DFT results

Compound & System & Method & Remark & Intrinsic coercive field from the maximum slope of the switching path, forward [MV/cm] & E_c,int from the path's maximum slope, backward direction [MV/cm] \\
\hline
vacancy-compensated Al-doped Pca2₁ HfO2, Al on 6.25% of cation sites and vacancies on 1.56% of O sites & (111) thin film, in-plane biaxial strain +1%, one Hf30Al2O63 quasirandom supercell, homogeneous ferroelectric switching along the polar/spacer layer-exchange path & r²SCAN+rVV10 & this method missed its lab check; real films switch at far lower fields & 13.0 & 8.7 \\
polar orthorhombic (Pca21) HfO2 with La on 3.12% of the cation sites and F on 1.56% of the anion sites & no applied stress, one quasirandom Hf31LaO63F supercell, single-domain homogeneous reversal by way of the T phase (P4_2/nmc) & LDA & the same calculation in r2SCAN+rVV10 missed its lab check; the tetragonal structure is distorted; real films switch at far lower fields & 21.2 & 17.9 \\
polar orthorhombic (Pca21) Hf0.75Zr0.25O2 with uncompensated vacancies on 3.12% of the O sites & stress-free, one quasi-random Hf24Zr8O62 cell, uniform polarization reversal through the tetragonal structure & r²SCAN & the same calculation in r2SCAN+rVV10 missed its lab check; real films switch at far lower fields & 15.3 & 15.7 \\
Pca2₁ Hf0.5Zr0.5O2 with 12.5% Te on the cation sites & no applied stress, Hf14Zr14Te4O64 quasirandom supercell (one configuration), homogeneous reversal via polar-spacer layer interchange & r²SCAN+rVV10 & this method missed its lab check; another path to the same state is lower; real films switch at far lower fields & 18.2 & 15.8 \\
polar orthorhombic (Pca21) HfO2 with Ba on 3.12% of the cation sites and compensating vacancies on 1.56% of the O sites & (111) film at +3% biaxial strain, one quasi-random Hf31BaO63 cell, uniform polarization reversal with the polar and spacer layers swapping roles & r²SCAN & the same calculation in r2SCAN+rVV10 missed its lab check; real films switch at far lower fields & 9.3 & 6.2 \\
polar orthorhombic (Pca21) HfO2 with Te on 3.12% of the cation sites & stress-free, one quasi-random Hf31TeO64 cell, uniform polarization reversal with oxygen crossing the cation planes, through Pbcm & LDA & the same calculation in r2SCAN+rVV10 missed its lab check; real films switch at far lower fields & 19.1 & 18.3 \\
vacancy-compensated Ca-doped Pca2₁ ZrO2, Ca on 6.25% of cation sites and vacancies on 3.12% of O sites & no applied stress, Zr30Ca2O62 quasirandom supercell (one configuration), homogeneous reversal via polar-spacer layer interchange & PBEsol & the same calculation in r2SCAN+rVV10 missed its lab check; the polar phase is strongly distorted; includes an atom's hop to another site; real films switch at far lower fields & 8.6 & 5.2 \\
vacancy-compensated Y-doped Pca2₁ Hf0.5Zr0.5O2, Y on 6.25% of cation sites and vacancies on 1.56% of O sites & (001) thin film, in-plane biaxial strain +1%, one Hf15Zr15Y2O63 quasirandom supercell, homogeneous ferroelectric switching along the polar/spacer layer-exchange path & PBEsol & the same calculation in r2SCAN+rVV10 missed its lab check; real films switch at far lower fields & 17.1 & 22.3 \\
Pca2₁ ZrO2 with 18.8% Sn on the cation sites & stress-free, one Zr26Sn6O64 SQS, homogeneous ferroelectric reversal, oxygen shifting across the cation planes via the Pbcm phase & r²SCAN+rVV10 & this method missed its lab check; real films switch at far lower fields & 12.9 & 13.0 \\
La-doped ferroelectric ZrO2 (Pca21, 6.25% cation substitution, 1.56% of O sites vacant for charge compensation) with dopants filling adjacent (001) cation planes one after another & stress-free conditions, Zr30La2O63 computational cell, concerted polarization reversal of the whole cell via the tetragonal state & r²SCAN+rVV10 & this method missed its lab check; real films switch at far lower fields & 11.3 & 6.0 \\
Pca2₁ ZrO2 with 6.25% Ti on the cation sites & (001) thin film, in-plane biaxial strain 0%, one Zr30Ti2O64 quasirandom supercell, homogeneous ferroelectric switching along the polar/spacer layer-exchange path & r²SCAN+rVV10 & this method missed its lab check; real films switch at far lower fields & 9.3 & 9.3 \\
nitrogen-doped polar orthorhombic HfO2 (space group Pca2_1), N on 6.25% of anion sites, compensating V_O on 3.12% of O sites & stress-free conditions, Hf32O58N4 computational cell, concerted polarization reversal of the whole cell via the tetragonal state & PBEsol & the same calculation in r2SCAN+rVV10 missed its lab check; the tetragonal structure is distorted; real films switch at far lower fields & 10.8 & 7.4 \\
Pca2₁ ZrO2 with Ge on 12.5% of the cation sites, clustered on neighbouring sites & stress-free conditions, Zr28Ge4O64 computational cell, concerted polarization reversal of the whole cell via the tetragonal state & r²SCAN+rVV10 & this method missed its lab check; real films switch at far lower fields & 8.0 & 32.6 \\
(Mg, Zr)-codoped w-GaN with Mg on 8.33% and Zr on 8.33% of cation sites & zero stress, single Ga40Mg4Zr4N48 SQS, homogeneous polarization switching via the nonpolar h-BN-like phase & r²SCAN+rVV10 & this method missed its lab check; real films switch at far lower fields & 31.0 & 29.6 \\
vacancy-compensated Mg-doped Pca2₁ Hf0.5Zr0.5O2, Mg on 3.12% of cation sites and vacancies on 1.56% of O sites & ε = -3% (biaxial), (001) film, Zr16Hf15MgO63 SQS supercell, uniform P reversal along the tetragonal-mediated path & r²SCAN & the same calculation in r2SCAN+rVV10 missed its lab check; real films switch at far lower fields & 12.1 & 10.9 \\
wurtzite GaN doped with 8.33% Sc on the cation sites & (0001)-oriented film at 0% epitaxial strain, biaxial, one Ga44Sc4N48 special quasirandom structure, uniform switching through the hexagonal layered (h-BN-type) phase & PBEsol & the same calculation in r2SCAN+rVV10 missed its lab check; real films switch at far lower fields & 39.0 & 39.0 \\
Ga- and Nb-codoped o-ZrO2 (Pca2₁), Ga at 3.12% and Nb at 3.12% of the cation sublattice & no applied stress, one quasirandom Zr30GaNbO64 supercell, single-domain homogeneous reversal by way of the T phase (P4_2/nmc) & r²SCAN & the same calculation in r2SCAN+rVV10 missed its lab check; real films switch at far lower fields & 6.4 & 7.1 \\
vacancy-compensated Bi-doped Pca2₁ ZrO2, Bi on 6.25% of cation sites and vacancies on 1.56% of O sites & no applied stress, one quasirandom Zr30Bi2O63 supercell, single-domain homogeneous reversal by way of the T phase (P4_2/nmc) & r²SCAN+rVV10 & this method missed its lab check; real films switch at far lower fields & 9.9 & 4.2 \\
vacancy-compensated Ni-doped Pca2₁ HfO2, Ni on 6.25% of cation sites and vacancies on 3.12% of O sites & stress-free, one Hf30Ni2O62 SQS, homogeneous ferroelectric reversal, oxygen shifting across the cation planes via the Pbcm phase & PBEsol & the same calculation in r2SCAN+rVV10 missed its lab check; real films switch at far lower fields & 28.3 & 16.9 \\
Pca2₁ HfO2 with 6.25% Si on the cation sites & (111) thin film, in-plane biaxial strain -1%, one Hf30Si2O64 quasirandom supercell, homogeneous ferroelectric switching along the polar/spacer layer-exchange path & r²SCAN & the same calculation in r2SCAN+rVV10 missed its lab check; another path to the same state is lower; real films switch at far lower fields & 6.9 & 6.9 \\
polar orthorhombic (Pca21) Hf0.5Zr0.5O2 with Te on 3.12% of the cation sites & stress-free, one quasi-random Zr16Hf15TeO64 cell, uniform polarization reversal with oxygen crossing the cation planes, through Pbcm & PBEsol & the same calculation in r2SCAN+rVV10 missed its lab check; real films switch at far lower fields & 16.8 & 16.3 \\
polar orthorhombic (Pca21) Hf0.5Zr0.5O2 with Ce on 18.8% of the cation sites & stress-free, one quasi-random Hf13Zr13Ce6O64 cell, uniform polarization reversal through the tetragonal structure & r²SCAN+rVV10 & this method missed its lab check; real films switch at far lower fields & 6.9 & 6.4 \\
vacancy-compensated In-doped Pca2₁ HfO2, In on 12.5% of cation sites and vacancies on 3.12% of O sites & no applied stress, one quasirandom Hf28In4O62 supercell, single-domain homogeneous reversal by way of the T phase (P4_2/nmc) & r²SCAN & the same calculation in r2SCAN+rVV10 missed its lab check; the tetragonal structure is no minimum here, so the path may pass by others; real films switch at far lower fields & 14.3 & 8.2 \\
wurtzite GaN with Gd on 41.7% of the cation sites & stress-free, one quasi-random Ga28Gd20N48 cell, uniform polarization reversal through the layered hexagonal structure & LDA & the same calculation in r2SCAN+rVV10 missed its lab check; real films switch at far lower fields & 21.7 & 24.1 \\
wurtzite AlN with Mg on 25% of the cation sites and Zr on 25% of the cation sites & stress-free, one quasi-random Al24Mg12Zr12N48 cell, uniform polarization reversal through the layered hexagonal structure & r²SCAN & the same calculation in r2SCAN+rVV10 missed its lab check; real films switch at far lower fields & 8.6 & 9.2 \\
Pca2₁ Hf0.5Zr0.5O2 with 12.5% Ti on the cation sites & no applied stress, one quasirandom Hf14Zr14Ti4O64 supercell, single-domain homogeneous reversal by way of the T phase (P4_2/nmc) & r²SCAN & the same calculation in r2SCAN+rVV10 missed its lab check; the tetragonal structure is distorted; real films switch at far lower fields & 10.2 & 8.0 \\
vacancy-compensated Bi-doped Pca2₁ HfO2, Bi on 12.5% of cation sites and vacancies on 3.12% of O sites & stress-free, one Hf28Bi4O62 SQS, homogeneous ferroelectric reversal, oxygen shifting across the cation planes via the Pbcm phase & r²SCAN & the same calculation in r2SCAN+rVV10 missed its lab check; real films switch at far lower fields & 18.9 & 16.4 \\
wurtzite GaN doped with 41.7% Sc on the cation sites & (0001)-oriented film at -2% epitaxial strain, biaxial, one Ga28Sc20N48 special quasirandom structure, uniform switching through the hexagonal layered (h-BN-type) phase & r²SCAN & the same calculation in r2SCAN+rVV10 missed its lab check; real films switch at far lower fields & 29.5 & 29.0 \\
wurtzite ZnO doped with 4.17% Cd on the cation sites & zero stress, single Zn46Cd2O48 SQS, homogeneous polarization switching via the nonpolar h-BN-like phase & PBEsol & the same calculation in r2SCAN+rVV10 missed its lab check; real films switch at far lower fields & 19.0 & 19.0 \\
polar orthorhombic (Pca21) ZrO2 with Ca on 3.12% of the cation sites and compensating vacancies on 1.56% of the O sites & (001) film at -2% biaxial strain, one quasi-random Zr31CaO63 cell, uniform polarization reversal through the tetragonal structure & r²SCAN & the same calculation in r2SCAN+rVV10 missed its lab check; real films switch at far lower fields & 8.0 & 5.7 \\
wurtzite AlN with Gd on 33.3% of the cation sites & (0001) film at -2% biaxial strain, one quasi-random Al32Gd16N48 cell, uniform polarization reversal through the layered hexagonal structure & LDA & the same calculation in r2SCAN+rVV10 missed its lab check; real films switch at far lower fields & 41.6 & 40.4 \\
polar orthorhombic (Pca21) HfO2 with Ta on 3.12% of the cation sites and N on 1.56% of the anion sites & stress-free, one Hf31TaO63N SQS, homogeneous ferroelectric reversal, oxygen shifting across the cation planes via the Pbcm phase & LDA & the same calculation in r2SCAN+rVV10 missed its lab check; real films switch at far lower fields & 20.3 & 21.3 \\